First-principles data

rev-vdW-DF2 predicts that adsorbed C2H5 on Ru(0001) (remark: this method missed its lab check) has an E_form using CH4 gas and H2 gas as references of 0.74 eV.